Calculated properties

At the r2SCAN+rVV10 level, the reaction GaCl3(g) + H* → GaCl2* + HCl(g) (exchange with a surface group; the molecule's Cl atom bonds to the surface group's H atom, and the rest of the molecule stays on the surface) at a surface In atom on H-passivated InN(0001) (H on three top atoms in four, 1.30 nm² cell) shows a zero-point energy correction to the adsorption energy before reaction of 0.04 eV and a zero-point correction to ΔE_rxn, from the separated reactants to the separated products of 0.01 eV.

According to r2SCAN+rVV10, the reaction O-H* + ZrCp(NMe2)3 → O-Zr(C5H5)(NMe2)2* + HNMe2 (first ligand exchange) on OH/H-terminated Ge(100)-(2×1), one of each per dimer, with all OH groups on the same side of the dimer row (1.28 nm² cell) has a zero-point energy correction to the adsorption energy before reaction of 0.03 eV and a zero-point correction to ΔE_rxn, from the separated reactants to the separated products of 0.03 eV.

According to r2SCAN+rVV10, the reaction SiMe3(NMe2) → SiMe3* + NMe2* (dissociative adsorption) on unpassivated Co(0001) surface (0.84 nm² cell) has a zero-point energy correction to the adsorption energy before reaction of -0.01 eV and a ZPE correction to the reaction energy, separated reactants → product of -0.06 eV.

According to r2SCAN+rVV10, the etch step CHF3(g) → CF2 (near the surface, with no covalent bond to it) + F (on 1 Ti) + H (on 1 O), with the surface's Ti-O parted (CHF3 breaking its C-F bond) on pristine anatase TiO2(001) (1.28 nm² cell) (remark: the surface is metastable, as it has a lower form) has a zero-point correction to the adsorption energy before reaction of 0.04 eV and a ZPE correction to the reaction energy (separated reactants → product) of -0.10 eV.

At the r2SCAN+rVV10 level, the reaction O-HfCl3* + AcOH → O-HfCl2(OAc)* + HCl (co-reactant's ligand exchange; following O-H* + HfCl4 → O-HfCl3* + HCl; the grafted Hf is bonded to one O and one OH of the surface) on α-cristobalite SiO2(101) with 4.9 single silanols per nm² (1.63 nm² cell) shows a zero-point energy correction to the adsorption energy before reaction of 0.04 eV and a zero-point correction to ΔE_rxn, from the separated reactants to the separated products of -0.13 eV.

At the r2SCAN+rVV10 level, the etch step (*Si)3Si(OH) + HBr(g) → (*Si)3SiBr + H2O(g) (HBr replacing OH) on Si(111), with one OH on each top Si atom (1.15 nm² cell) (remark: a proton is already shared or passed in the adsorbed state) shows a ZPE correction to the reactant adsorption energy of 0.11 eV.

At the r2SCAN+rVV10 level, the reaction O-H* + Zr(NEtMe)4 → O-Zr(NEtMe)3* + HNEtMe (first ligand exchange) on hydroxyl-covered (0001) face of hexagonal La2O3 with an areal density of 10.0 OH nm⁻² (1.20 nm² cell) shows a zero-point energy correction to the adsorption energy before reaction of 0.03 eV and a zero-point correction to ΔE_rxn, from the separated reactants to the separated products of 0.06 eV.

At the r2SCAN+rVV10 level, the etch step (*C)3CH + Br(g) → (*C)3C• + HBr(g) (Br• taking H) on diamond(111), with one H on each top C atom (0.88 nm² cell) (remark: the gas has taken charge in one state, which semilocal DFT tends to put too low; without the halogen atom's spin-orbit coupling) shows a zero-point correction to the adsorption energy before reaction of 0 eV.

At the r2SCAN+rVV10 level, the ligand transfer F* + Sn(acac)2 → acac* + SnF(acac), which hands acac to a top Zn atom (originally bonded to 5 F) on ZnF2(110) surface (1.65 nm² cell) shows a zero-point correction to the adsorption energy before reaction of -0.01 eV and a change in zero-point energy from the separated reactants to the separated products of -0.01 eV.

According to r2SCAN+rVV10, the reaction SiH2Cl2 → SiH2Cl* + Cl* (dissociative adsorption) on uncovered TiN(100) surface (1.16 nm² cell) has a zero-point energy correction to the adsorption energy before reaction of 0.04 eV.

At the r2SCAN+rVV10 level, the ligand transfer F* + SnCl4 → Cl* + SnFCl3, which hands Cl to a top In atom (originally bonded to 6 F) on InF3(01-12) surface (1.17 nm² cell) shows a zero-point correction to the adsorption energy before reaction of 0.05 eV and a change in zero-point energy from the separated reactants to the separated products of 0.00 eV.

According to r2SCAN+rVV10, the reaction N-H* + Cu(acac)2 → N-Cu(acac)* + Hacac (first ligand exchange) on β-Si3N4(0001) surface with 6.0 NH2/nm² and 6.0 NH/nm² (1.50 nm² cell) has a zero-point energy correction to the adsorption energy before reaction of 0.00 eV and a zero-point correction to ΔE_rxn, from the separated reactants to the separated products of -0.04 eV.